Calculated properties

Formula; System; Method; Remark; Minimum bond distance r_min(Cu–Cu) [Å]; Longest Cu-Cu bond distance [Å]; Cu(surface)-N(adsorbate) bond distance [Å]
clean (111) surface of copper; "surface Cu atom (bonded to 9 Cu, and to N of the adsorbate; 0.1 Å above the adsorbate-free surface's top heavy atom; one of 2 alike) beside the adsorbed product of the step NH3 → NH2* + H* (NH3 dissociates at a bond to H), coverage 1.14 per nm²"; r2SCAN+rVV10; the product may have lower forms; 2.50; 2.61; 1.96